Calculated properties

DFT-r2SCAN run on tetragonal intermetallic TiNbWPb (No. 139) finished: volume = 20 A^3/atom
DFT-r2SCAN run on hexagonal GaCuLa4As2F2 (No. 194) finished: total magnetic moment per atom = 0.0 μ_B/atom
DFT-r2SCAN run on hexagonal lithium fluoride LiF (No. 194) finished: calculated direct band gap = 10.17 eV [experimental value: LiF (Fm-3m): band gap 13.7 eV (single crystal, direct)]
DFT-r2SCAN run on tetragonal intermetallic TaRh (No. 123) finished: √⟨v_F²⟩ = 6.90 10⁵ m/s, a-axis plasma frequency = 7.42 eV, plasma frequency along the b axis = 7.42 eV, c-axis plasma frequency = 7.60 eV
DFT (LDA) run on Zn14AuHf13O42 (P1), compare: mixture finished: volume in the local-density approximation = 11.12 A^3/atom, E_form calculated within the LDA = -2.734 eV atom⁻¹, maximum local magnetic moment (LDA) = 0.32 μ_B
DFT-HSE06 run on trigonal AlGeTe (No. 164) finished: calculated direct band gap = 1.54 eV
DFT-r2SCAN run on (10-10)-oriented trigonal silver magnesium indium oxide AgMg2InO4 surface (No. 164) finished: ionisation energy = 4.8 eV
DFT-r2SCAN run on monoclinic cesium hafnium sulfide CsHf2S4 (No. 11) finished: bulk modulus K = 39 GPa
DFT-r2SCAN run on orthorhombic lithium niobium vanadium oxide Li3Nb2VO6 (No. 63) finished: modulus of rigidity = 115 GPa, tensile modulus = 280 GPa
r2SCAN+rVV10 run on orthorhombic MoO2Cl2 (No. 36) finished: volume = 20 A^3/atom
DFT-r2SCAN run on cubic nickel gallium silicide Ni16GaSi31 (No. 217) finished: E_form = -0.4 eV atom⁻¹
DFT-r2SCAN run on monoclinic sodium indium gallium oxide Na5In2Ga3O10 (No. 12) finished: mass density = 5.35 g/cm^3, decomposition energy (negative if stable) = 35 meV/atom, E_coh per atom = 4.31 eV atom⁻¹
DFT-r2SCAN run on (21-30)-oriented hexagonal W2Nb3Si3C surface (No. 193) finished: WF = 4.6 eV
DFT-r2SCAN run on tetragonal intermetallic Co2Zn (No. 139) finished: bulk modulus K = 165 GPa
DFT-r2SCAN run on rhombohedral magnesium gallium nitride MgGa2N2 (No. 166) finished: volume = 12 A^3/atom
DFT-r2SCAN run on tetragonal intermetallic MgCuGa2 (No. 123) finished: volume = 16 A^3/atom